First-principles data

1. CuPd9Sn2 [No. 123], under uniaxial strain of +2% in the [110] direction: SOGGA average DOS within approximately ±0.4 eV of the Fermi level 0.814 states/eV per atom
2. MoNb2Se2Te4 [No. 156]: rev-vdW-DF2 formation energy per atom -0.4 eV/atom